| crystal | space group | system | theory | result |
|---|---|---|---|---|
| InTaO3 | C2/m | p-type carriers | HSE06+SOC | absolute Seebeck coefficient S(T = 900 K) at doping level N = 1e+18 cm⁻³ 760 μV/K; absolute Seebeck coefficient S(T = 900 K) at doping level N = 1e+19 cm⁻³ 562 μV/K; absolute Seebeck coefficient S(T = 900 K) at doping level N = 1e+20 cm⁻³ 363 μV/K; absolute Seebeck coefficient S(T = 900 K) at doping level N = 1e+21 cm⁻³ 160 μV/K |
| theta-aluminum oxide | - | p-type carriers | HSE06+SOC | absolute Seebeck coefficient S(T = 900 K) at doping level N = 1e+18 cm⁻³ 787 μV/K; absolute Seebeck coefficient S(T = 900 K) at doping level N = 1e+19 cm⁻³ 588 μV/K; absolute Seebeck coefficient S(T = 900 K) at doping level N = 1e+20 cm⁻³ 390 μV/K; absolute Seebeck coefficient S(T = 900 K) at doping level N = 1e+21 cm⁻³ 196 μV/K |
| alpha-zinc chloride | - | n-type carriers | HSE06+SOC | absolute Seebeck coefficient S(T = 900 K) at doping level N = 1e+18 cm⁻³ -528 μV/K; absolute Seebeck coefficient S(T = 900 K) at doping level N = 1e+19 cm⁻³ -331 μV/K; absolute Seebeck coefficient S(T = 900 K) at doping level N = 1e+20 cm⁻³ -151 μV/K |
| cubic PZO | - | n-type carriers | r2SCAN+SOC | absolute Seebeck coefficient S(T = 900 K) at doping level N = 1e+18 cm⁻³ -598 μV/K; absolute Seebeck coefficient S(T = 900 K) at doping level N = 1e+19 cm⁻³ -401 μV/K; absolute Seebeck coefficient S(T = 900 K) at doping level N = 1e+20 cm⁻³ -212 μV/K; absolute Seebeck coefficient S(T = 900 K) at doping level N = 1e+21 cm⁻³ -79 μV/K |